Computed values

Within rSCAN, Ti$_3$Au$_5$ in No. 123 is found to have a reflectivity at 589 nm of 49.03 %, an index of refraction n for 589 nm light of 3.345, an extinction coefficient at 589 nm of 2.715, an index of refraction n for 193 nm light of 1.391 and an extinction coefficient at 193 nm of 2.631.

AgCuIn$_2$S$_4$ in No. 121 (shear strain of +3.38% between the [001] and [110] directions) was studied in DFT (PBEsol), where its reflectivity at 589 nm equals 25.11 %, its index of refraction n for 589 nm light equals 2.760, its extinction coefficient at 589 nm equals 0.778, its index of refraction n for 193 nm light equals 2.030 and its extinction coefficient at 193 nm equals 1.879.